First-principles data

formula  symmetry  system  theory  remark  result
ordered Ga<sub>0.25</sub>Al<sub>0.75</sub>P  P-43m  Fe<sub>Al</sub>, ordered alloy, elemental reference states for all atomic chemical potentials  r²SCAN with HSE06 band edges  not checked against measurements  formation energy with Fermi level in mid gap 2.11 eV; most stable charge with Fermi level in mid gap 0.00 e
polar orthorhombic (Pca21) Hf0.5Zr0.5O2 with Ca on 3.12% of the cation sites and W on 3.12% of the cation sites  -  stress-free, one quasi-random Hf15Zr15CaWO64 cell  DFT-PBEsol  -  mean static permittivity (at fixed strain) 25.0; static permittivity along the long axis a (at fixed strain) 22.0; static permittivity along b (at fixed strain) 27.4; static permittivity along the polar axis c (at fixed strain) 25.7
Zn2SnO4 (P4122) with Hf on 6.25% of the Zn sites (1.5×10²¹ cm⁻³)  -  periodic array of neutral dopants, site beside 6 O, at the undoped r2SCAN lattice, site symmetry 2, no spin-orbit coupling  TASK on r²SCAN geometries  not checked against measurements; another form is close in energy, and other methods may prefer it  Fermi level above the conduction band edge (undoped host with as many electrons in rigid bands) 1.801 eV; density of states at the Fermi level (undoped host with as many electrons in rigid bands) 3.8e+21 per eV per cm³
rutile TiO<sub>2</sub>  -  Pd<sub>Ti</sub>, charge -2, spin 1, about D2h symmetry, nucleus: O with 2 Ti at 1.86 Å and 1 Pd at 2.16 Å, 2.16 Å from the atom with the most spin, mean of 4 alike  PBEsol on HSE06 geometries  -  isotropic ¹⁷O hyperfine coupling a -23.8 MHz; axial ¹⁷O hyperfine coupling b (A∥ = a + 2b) -7.14 MHz; quadrupole coupling eQVzz/h of ¹⁷O -3.21 MHz; net spin on the atom (in its Voronoi cell) 0.092 electrons
gas-phase reaction between SiCl(CH<sub>3</sub>)<sub>3</sub> and SiF<sub>2</sub> yielding the insertion product CH<sub>3</sub>SiCl(CH<sub>3</sub>)SiF<sub>2</sub>CH<sub>3</sub>  -  -  ωB97M-V//ωB97X-D3(BJ)  -  reaction enthalpy at 298 K -110.5 kJ/mol; Gibbs energy of reaction at 100 °C and 1 bar -54.3 kJ/mol; Gibbs energy of reaction at 200 °C and 1 bar -38.3 kJ/mol; Gibbs energy of reaction at 300 °C and 1 bar -22.5 kJ/mol; Gibbs energy of reaction at 400 °C and 1 bar -6.6 kJ/mol
TaC(001)/monoclinic HfO<sub>2</sub>(001)/TaC(001)  -  Ta atom (bonded to 5 C at 2.15 to 2.29 Å; 2.4 Å from the defect's centre; 4.4 Å into the electrode from the electrode's outer plane) at a C vacancy (4.4 Å into the electrode from the electrode's outer plane) in a stack  DFT-r2SCAN  one small model of the interface; the stack has a lower, rebuilt form  Bader charge of Ta (ground state) 1.71 e
(Ti, C)-codoped rock-salt AlN with 8.33% of the cations replaced by Ti and 8.33% of the anions by C  -  fully relaxed, single Al<sub>44</sub>Ti<sub>4</sub>C<sub>4</sub>N<sub>44</sub> SQS  r²SCAN+rVV10  this method missed its lab check  energy relative to the wurtzite phase 251.1 meV per formula unit
bulk ScF<sub>3</sub> crystal  Pm-3m  etch reaction ScF3(s) + 3 CH3COOH(g) → Sc(CH3COO)3(g) + 3 HF(g)  ωB97M-V//r²SCAN+rVV10  only r2SCAN+rVV10 has a lab check's verdict  overall reaction energy per atom removed 3.17 eV